Formula, Space group, Case, Functional, Result
Hg3(BF4)2F4, "R-3, rhombohedral", start: r²SCAN, GW (G₀W₀@r²SCAN), calculated E_gap 5.03 eV
Hg3Zn7Si10As20, C2, -, r²SCAN, formation energy per atom -0.20 eV per atom